Calculated properties

## monoclinic CuSrBaAsO (space group Cm)
PBEsol results
remark: doubtful: a label or description may not fit the structure that was computed
energy relative to the Pm ordering with 57% unlike pairs: 3.277 meV per atom